Compound, Symmetry, Case, Functional, Remark, Formation energy [eV per atom], experiment
ordered Na0.5Li0.5Ga4, C2/m, -, PET-OMat-S (machine-learned potential), -, -0.13, -
ordered W0.5Mo0.5O3, P21, -, revTPSS, doubtful: it includes the strain energy of another functional's geometry, -1.90, -
sodium tetrachlorobismuthate (NaBiCl4), C2/m, -, DFT-LDA, doubtful: it includes the strain energy of another functional's geometry, -1.40, -
intermetallic Pt3Au, Pm-3m, -, DFT (PBEsol), -, 0.07, -
ordered Si0.875Ge0.125, R3, -, MS2, doubtful: it includes the strain energy of another functional's geometry, 0.18, -
Ga3Al3Sb3Bi2As, Cm, -, r2SCAN+D3(BJ), doubtful: it includes the strain energy of another functional's geometry, -0.15, -
Mg3Zn3TeSe5, P31m, -, revTPSS, doubtful: it includes the strain energy of another functional's geometry, -0.91, -
Ti2TaPd3Si3 (titanium tantalum palladium silicide), Amm2, -, r2SCAN meta-GGA, -, -0.76, -
ordered PtGe0.5Si0.5, Pmn21, -, PET-MAD-S 1.6 (machine-learned potential), -, -0.57, -
intermetallic Fe2Ni3Zn, P4/mmm, -, PET-OMat-S (machine-learned potential), -, -0.11, -
ordered InP0.5Sb0.5, P-4m2, -, PET-MAD-S 1.6 (machine-learned potential), -, -0.25, -
Sc2Ga2SiO8, C2/m, -, SevenNet-0 (machine-learned potential), -, -2.57, -
intermetallic TiPd2Zn, P4/mmm, -, DFT (PBEsol), -, -0.57, -
MoReS4, Pm, "sheet, 1 layer", PET-MAD-S 1.6 (machine-learned potential), doubtful: it includes the strain energy of another functional's geometry, -0.68, -
ordered CuGa0.5Al0.5O2, C2/m, -, MACE-MPA-0 (machine-learned potential), -, -1.82, -
rock-salt HfC, Fm-3m, -, PET-MAD-S 1.6 (machine-learned potential), -, -1.12, formation enthalpy = -209.6 kJ/mol
ordered Sc0.5Al0.5N, P4/mmm, -, MACE-MPA-0+D3(BJ) (machine-learned potential), -, -1.58, -
Ca3MgO4 (calcium magnesium oxide), Pm-3m, -, DFT (PBEsol), -, -2.92, -
Sc4Ti3O12 (scandium titanium oxide), R-3, -, optB88-vdW, doubtful: it includes the strain energy of another functional's geometry, -3.60, -
LaScNb2O8, C2, -, DFT (PBEsol), doubtful: it includes the strain energy of another functional's geometry, -3.10, -
intermetallic Ta2VCo6Ni3, R3m, -, SevenNet-0 (machine-learned potential), -, -0.25, -
ordered Cd0.25Mg0.75Se0.25Te0.25S0.5, Pmm2, -, PET-MAD-S 1.6 (machine-learned potential), -, -1.26, -
Hf2TiC3 (hafnium titanium carbide), I4/mmm, -, SevenNet-0 (machine-learned potential), -, -0.92, -
intermetallic Hf4AgZnAl6, C2/m, -, revTPSS, doubtful: it includes the strain energy of another functional's geometry, -0.42, -
ordered HfZrTa0.5Nb0.5N3, Amm2, -, MACE-MPA-0 (machine-learned potential), -, -1.51, -
ordered Zr0.5Ti0.5S2, P21212, -, SevenNet-l3i5 (machine-learned potential), -, -1.27, -
TaMoC2 (tantalum molybdenum carbide), Imm2, -, DFT (PBEsol), -, -0.24, -
ordered ZnS0.5Se0.5, R3m, -, RPBE, doubtful: it includes the strain energy of another functional's geometry, -0.67, -
BaPbHf2O6 (barium lead hafnium oxide), P4/mmm, -, DFT (PBE), doubtful: it includes the strain energy of another functional's geometry, -3.03, -
IrNiGe2 (iridium nickel germanide), Pmn21, -, MACE-MPA-0 (machine-learned potential), -, -0.33, -
K4BePAs, R3m, -, DFT (PBE), -, -0.41, -
Y2GeSiO7, Cm, -, WC, doubtful: it includes the strain energy of another functional's geometry, -2.95, -